bare Ru(0001), surface Ru atom (bonded to H and 9 Ru; level with the adsorbate-free surface's top heavy atom; one of 2 alike) beside the adsorbed product of the step Cu(acac)2 → Cu(acac)* + acac*, coverage 0.99 per nm² by RPBE ΔSCF on r2SCAN+rVV10 geometries (remark: its lab check passed, but had no case like this; the product may have lower forms) -> Ru 3d5/2 binding energy (referenced to the Fermi level, calibrated to one measured line) 279.66 eV, Ru 3d5/2 core-level shift with respect to the substrate line -0.34 eV